DFT results

Task: estimate the r2SCAN ΔSCF on r2SCAN+rVV10 geometries result for a surface Ru atom (bonded to 9 Ru, and to C of the adsorbate; 1.2 Å below the adsorbate-free surface's top heavy atom) beside intact adsorbed hexafluorobutadiene on 0.25 ML O(hcp)/Ru(0001)-(2×2) (adsorbate coverage of 0.99 per nm²) (remark: its lab check passed, but had no case like this; at best metastable, as a reacted form is lower; a bond of the surface opens).
Answer: core-level Ru 3d5/2 binding energy (from the Fermi level, calibrated to one measured line) 279.59 eV, core-level Ru 3d5/2 binding-energy shift (relative to the substrate's own line) -0.40 eV, initial-state part of the Ru 3d5/2 shift (relative to the substrate's own line) -0.43 eV and final-state (screening) part of the Ru 3d5/2 shift (relative to the substrate's own line) 0.03 eV